DFT results

Calculations on As substituting for S (site 2 of 3) in Si2S3Se (Cm) (1 in 24) with mBJ yield a net spin moment of the cell of 1 μB and a largest spin moment on one atom of 0.417 μB.

With HSE06 hybrid DFT, we obtain for a (100)-oriented surface of ScTiTaO₆ (P4₂nm) (7.1 Å thick film) a calculated band gap of 4.37 eV.

With PET-OMat-S (machine-learned potential), we obtain for a (110)-oriented surface of Zr₂Pt₂GaBi (I4̄2d) (8.9 Å thick film) a surface energy of 1.42 J/m².

Calculations on Te substituting for S in Cu2ZnAsS4 (I-42m) (1 in 16) with GGA-PBEsol yield a substitution energy of 0.81 eV.

Calculations on a neutral Cd interstitial in Cd₂OS (Pnma) (32-atom supercell) with r2SCAN+D4 yield a net spin moment of the cell of 0.000 μB and a largest spin moment on one atom of 0.000 μB.

With r2SCAN meta-GGA, we obtain for a Zr atom occupying a Cr lattice site in C15 TiCr₂ (1/16 substitution) a density of states within about 0.4 eV of the Fermi level of 0.727 states/eV per atom.

Calculations on a (110)-oriented surface of BaPdP (I4₁md) (12.4 Å thick film) with HSE12 (remark: doubtful: it includes the strain energy of another functional's geometry) yield a surface energy of 0.59 J/m².

Calculations on a neutral missing O atom (site 1 of 2) in ScAuOSe (P2₁) (32-atom cell, μi = μi(pure element)) with r2SCAN+D3(BJ)-ATM (remark: doubtful: it includes the strain energy of another functional's geometry) yield a defect formation energy of 6.23 eV.

With GGA-PBEsol, we obtain for the (001) surface of NpSb (Fm-3m) (15.3 Å film) a net moment of 1.97 μB per atom.

With BEEF-vdW, we obtain for a (100)-oriented surface of CaAuInGa (C2/m) (10.4 Å thick film) (remark: doubtful: it includes the strain energy of another functional's geometry) a surface energy of 0.69 J/m².

Calculations on a (001)-oriented surface of MnAl₂Ge (Cmcm) (7.9 Å thick film) with r2SCAN meta-GGA (remark: doubtful) yield a work function of 3.40 eV.

Calculations on a (101)-oriented surface of VMo₄Ge₃ (I4/mcm) (8.7 Å thick film) with HSE06 hybrid DFT yield a work function of 4.32 eV.

Calculations on a Sb atom occupying a Te lattice site (site 6 of 7) in ordered WS₀.₂₅Te₁.₇₅ (Pm) (1/14 substitution) with HSE06 hybrid DFT yield a calculated widest gap near the Fermi level of 0.676 eV and a calculated gap between filled and empty levels of 0.000 eV.

Calculations on a N atom occupying a S lattice site in CuMn₂S₄ (Fd3̄m) (doped with 12.5% nitrogen) with GGA-PBEsol yield a density of states within about 0.4 eV of the Fermi level of 0.484 states/eV per atom, a spin polarisation near the Fermi level of -26.07 %, a net spin moment of the cell of 10.44 μB and a largest spin moment on one atom of 2.377 μB.

Calculations on Rb4KF5 (I4/mmm) with HISS+SOC yield a mean electron mass of 0.50 electron masses.

With GGA-PBEsol, we obtain for Cd substituting for Mg (site 1 of 4) in Mg9In2Sn (P4/mmm) (1 in 36) a substitution energy of 0.13 eV.

Calculations on Ba₆Ni₅O₁₅ (R32) with PBE0 yield a calculated widest gap near the Fermi level of 3.148 eV, a calculated gap between filled and empty levels of 3.148 eV and a largest spin moment on one atom of 1.701 μB.

With GGA-PBEsol, we obtain for a (010)-oriented surface of TiNiAl₆ (C2/m) (9.8 Å thick film) a surface energy of 1.45 J/m².

Calculations on an In atom occupying an Al lattice site in Ta₂NiAl₃ (R3̄m) (1/12 substitution) with optPBE-vdW yield a substitution energy of 1.76 eV.

With r2SCAN+D3(BJ)-ATM, we obtain for a Bi atom occupying a Si lattice site in wurtzite-kesterite copper zinc silicon sulfide (1/4 substitution) a net spin moment of the cell of 1 μB and a largest spin moment on one atom of 0.123 μB.

Calculations on erbium oxyfluoride (ErOF) (R3̄m) with CAM-B3LYP yield a calculated band gap of 9.36 eV.

With M05-2X, we obtain for an As atom occupying an O lattice site in Rb₃WO₃F₃ (R3) (1/9 substitution) a calculated gap between filled and empty levels of 3.889 eV, a net spin moment of the cell of 1 μB and a largest spin moment on one atom of 0.420 μB.

With MACE-MPA-0 (machine-learned potential), we obtain for neutral antisite Al on the Eu sublattice in EuAl₂Ge₂ (P3̄m1) (30-atom cell, μi = μi(pure element)) a defect formation energy of 2.79 eV.

Calculations on a neutral missing Ge atom (site 2 of 4) in CoNi₇Ge₄ (Pm) (24-atom cell, μi = μi(pure element)) with r2SCAN meta-GGA yield a defect formation energy of 1.98 eV.

Calculations on an As atom occupying an Al lattice site in Hf₃AlN (Cmcm) (1/6 substitution) with r2SCAN meta-GGA yield a lattice constant a of 3.315 Å, a lattice constant b of 11.34 Å, a lattice constant c of 8.766 Å, a mean distance from the doped site to its 8 nearest neighbours of 2.819 Å and a change in volume per atom of -0.844 %.

Calculations on a (100)-oriented surface of Zr₃W₃N₄ (C2) (3.9 Å thick film) with r2SCAN+SOC yield a work function of 3.23 eV.

With optB86b-vdW, we obtain for Cr₄Ni (Fmmm) a calculated band gap of 0.00 eV.

With PET-OMat-S (machine-learned potential), we obtain for a neutral missing Ag atom in MgAgCu₂ (I4̄m2) (32-atom cell, μi = μi(pure element)) a defect formation energy of 0.93 eV.

With r2SCAN meta-GGA, we obtain for a neutral O vacancy (3-fold site) in BaAl2Ti2O8 (P-3) (26-atom cell) a mean outward shift of the defect site's first shell of neighbours of -0.073 Å and a largest shift of a host atom of 0.653 Å.

With r2SCAN meta-GGA, we obtain for a Mo atom occupying a Zn lattice site in zinc silicate (Zn₂SiO₄) (I4̄2d) (1/16 substitution) (remark: doubtful: two programs disagree under PBEsol) a largest spin moment on one atom of 2.368 μB.

Calculations on NbV3Cr2Co2 (I4mm) with BEEF-vdW yield a density of states within about 0.4 eV of the Fermi level of 0.973 states/eV per atom, a spin polarisation near the Fermi level of 25.69 %, a largest spin moment on one atom of 0.978 μB and an energy of mixing from V2CrCo and Nb2CrCo in the P4/mmm structure of 23.19 meV/atom.

Calculations on Ta₃Nb₂Te₄ (Cm) with MS1 yield a density of states within about 0.4 eV of the Fermi level of 0.573 states/eV per atom.